Simulation summary

formula & system & functional & remark & initial-state Ga 1s binding-energy shift (relative to its element's mean in the defect-free film) [eV] & initial-state Ga 1s binding-energy shift (relative to the same atom without the defect) [eV] \\
\hline
amorphous InGaZnO4 & Ga atom (bonded to 4 O; to 5 O without the defect; 2.75 Å from the defect) at interstitial H (charge +1; as a hydroxyl; nearest metals Zn at 2.2 Å, Ga at 2.4 Å, In at 2.7 Å, Ga at 2.8 Å and In at 2.9 Å) & DFT-r2SCAN & not checked against measurements; a learned potential made the glass; without the cell's charged background, about 0.2 eV higher per unit of positive charge; with the core hole its sign may differ & 0.26 & 0.16 \\